Calculated properties

orthorhombic aluminum fluoride oxide (AlOF) (space group Pmmn), isolated sheet, 1-layer-thick film
functional: PBE0@PBE
ionization energy: 9.63 eV

rhombohedral NaTaN2(11-20) slab (space group R-3m), thickness t = 6.2 Å
functional: DFT-PBEsol
ionization energy: 3.89 eV

Al2TeSe (space group R3m), sheet, 3 layers
functional: r²SCAN+rVV10
remark: doubtful
ionization energy: 5.13 eV

Cd3ZnSe2Te2 (space group Cm), (010) surface, 6.6 Å film
functional: DFT-PBE
ionization energy: 5.44 eV

orthorhombic ordered In0.6Ga0.4As(1 0 0) slab (space group Imm2), thickness t = 4.2 Å
functional: WC
ionization energy: 5.14 eV

In2AlAs3 (space group P3m1), (11-20) surface, 8.4 Å film
functional: DFT-PBEsol
ionization energy: 5.09 eV

Mg5ZnO6 (space group Cmmm), (010) surface, 19.0 Å film
functional: DFT (LDA)
ionization energy: 4.65 eV

monoclinic ordered W0.4Mo0.6S0.6Se1.4 (space group Cm), isolated sheet, 1-layer-thick film
functional: DFT-r2SCAN
remark: doubtful
ionization energy: 5.67 eV